First-principles data

Task: estimate the PBE0-D3(BJ)//ωB97X-D3(BJ) result for dissociative ionization of gaseous C₂H₅F by electron impact to give rearranged CH₂FCH₂⁺, neutral H and 2 outgoing electrons (parent molecule: fluoroethane).
Answer: minimum energy thermochemically required for the reaction at 0 K 11.92 eV

Q: What does PBEsol + transition-state theory with r2SCAN vibrations give for an Al vacancy (V_Al) in Cu₃Al (Pmmn) (axes labelled so that a is shorter than b) (remark: the same calculation in r2SCAN missed its lab check on diffusion in compounds; its lowest form is Cu vacancy plus Cu on Al's site)?
A: The lg D of the migrating defect in the [010] direction (b axis), D in cm² s⁻¹, 300 °C is -12.7.

Task: estimate the DFT-r2SCAN result for an O atom (of a hydroxyl; neighbours Ga at 1.86 Å (which has 4 O), Zn at 2.14 Å (5 O); H at 0.979 Å; 0.98 Å from the defect) at interstitial H (charge -1; as a hydroxyl; nearest metals Ga at 2.3 Å, Zn at 2.5 Å, Zn at 2.8 Å, Zn at 2.9 Å and Zn at 3.0 Å) in amorphous GaZnO_x (Ga/Zn = 1/1) (remark: not checked against measurements; a learned potential made the glass; metals trap two of the electrons, and in HSE06 such forms are almost never as stable as charge +1; includes a lasting rearrangement of the glass; without the cell's charged background, about 0.2 eV higher per unit of positive charge; with the core hole its sign may differ).
Answer: initial-state ΔBE(O 1s) vs. the O mean in the defect-free film 0.32 eV and ΔEB(O 1s, initial state) with respect to the same site in the defect-free cell 0.39 eV

Task: estimate the RPBE result for Fe_4 on clean Ti-terminated TiN(111) (adsorption only, no surface reaction) (remark: the same calculation in r2SCAN+rVV10 missed its lab check; the slab's magnetism may be an artefact; its magnetic state differs between methods).
Answer: energy of the heaped or upright form less the flat-lying form 1.22 eV

Task: estimate the HSE06 on r2SCAN geometries result for the coherent twin boundary on (111) in InSb (F-43m) (a rotation twin, under 2% compressive biaxial strain in the plane, repeated every 34 Å) (remark: not checked against measurements; a shift away from the gap comes only from the repetition).
Answer: theoretical bandgap narrowing -0.002 eV, VBM shift relative to the perfect crystal 0.007 eV and conduction-band-edge shift with respect to the defect-free crystal, ΔE_CBM 0.008 eV

Task: estimate the RPBE result for Mo substituting for Rh at the Σ3 (112)[1-10] symmetric tilt grain boundary in RhAl with the CsCl structure (one solute per 0.87 nm² of boundary area) (remark: not checked against measurements).
Answer: Rice-Wang change in work of separation per solute atom, solute left in its as-cleaved position (negative if embrittling) 1.09 eV

Q: What does CCSD(T)//ωB97X-D3(BJ) give for the dissociative attachment process e + Si(CF₃)F → F + Si(CF₃)⁻ in the gas phase (remark: not checked against measurements)?
A: The minimum energy thermochemically required for the reaction at 0 K is 4.36 eV.

Q: What does DFT-r2SCAN give for polar orthorhombic HfO₂ (space group Pca2₁) (+2% biaxially strained (111) film, homogeneous polarization reversal, O ions traversing the metal planes, Pbcm path) (remark: the same calculation in r2SCAN+rVV10 missed its lab check; real films switch at far lower fields)?
A: The ideal coercive field from the steepest point of the switching energy profile, forward is 18.6 MV/cm and the intrinsic Ec from the steepest slope of the path (backward) is 18.5 MV/cm.